Simulation summary

According to r2SCAN, an added In atom in cubic cobalt silicide (CoSi2) (Fm-3m) (having taken the site of one Si, which it pushed off) (remark: not checked against measurements; a lower pair with a displaced host atom isn't counted) has a formation energy relative to that of In's most stable site (extreme Co-rich limit, where a native defect costs no energy) of 1.54 eV, a formation energy relative to that of In's most stable site (extreme Si-rich limit, where a native defect costs no energy) of 1.07 eV and a formation energy relative to that of In's most stable site (chemical potentials midway between their two extremes) of 1.30 eV.